a-InGaZnO<sub>4</sub>, O atom (bonded to 3 In and 1 Zn; 2.80 Å from the defect) at an O vacancy holding two H (charge +2; as one H on metal and a hydroxyl; the missing O was bonded to 3 In and 1 Ga; nearest metals In at 2.1 Å, In at 2.2 Å, Ga at 2.3 Å, In at 2.4 Å and Ga at 3.4 Å) by HSE06 on r2SCAN geometries (remark: such values missed their lab check; a learned potential made the glass; the sign means little, as η is near 1) -> quadrupole coupling C_Q of ¹⁷O 1.13 MHz